Calculated properties

r²SCAN predicts that the (001) Sr9Ge2S8 surface (P2, no. 3) has a specific surface energy of 0.43 J/m^2.

r²SCAN gives Ti6NiPd (Pm-3, no. 200) a G-modulus of 44 GPa and a Young's modulus of 120 GPa.